Simulation summary

Crystal; System; Theory; Remark; Result
one Se atom on suspended graphene containing a double vacancy with its 4 rim C atoms replaced by O; -; transition-state theory on RPBE-D3(0) on r2SCAN+rVV10 geometries; "not checked against measurements; bonds of the sheet break open; the atom probably desorbs more easily than it passes; rough, by a factor of ten or more; no tunnelling"; "base-10 logarithm of the through-sheet barrier-crossing rate in s⁻¹ (from the landing position, 25 °C) -24.9; base-10 logarithm of the through-sheet barrier-crossing rate in s⁻¹ (from the landing position, 400 °C) -4.4"
α-cristobalite SiO2(101) with a single-silanol density of 4.9 nm⁻²; reaction O-H* + SiHMe3 → O-SiMe3* + H2 (first ligand exchange), 1.63 nm² supercell; r2SCAN+rVV10; -; "ΔZPE (adsorbed reactants → transition state) -0.09 eV; ΔZPE‡ relative to the separated reactants -0.07 eV; zero-point energy correction to the adsorption energy before reaction 0.02 eV; ZPE(separated products) − ZPE(separated reactants) -0.19 eV"
interstitial O in the Pt(111) subsurface; least strongly bound atom of the O adlayer (14.8 nm⁻², 7 per cell), lowest-energy site at a depth of 2.15 to 4.3 Å, other adatoms remaining on the surface; BEEF-vdW on rescaled rev-vdW-DF2 geometries; "the same calculation in rev-vdW-DF2 missed its lab check on pure metals; metastable, as a structure with a displaced host atom lies lower; reference state: metastable, as a structure with a displaced host atom lies over 1 eV lower"; energy relative to adsorbed O 0.15 eV
α-MoTe2; Sn on the Mo site; r2SCAN+rVV10; -; "Sn–Te nearest-neighbour bond length for charge -1 2.85 Å; displacement of Sn from the lattice site in charge state -1 0.10 Å; Sn–Te nearest-neighbour bond length for charge -2 2.83 Å; displacement of Sn from the lattice site in charge state -2 0.22 Å"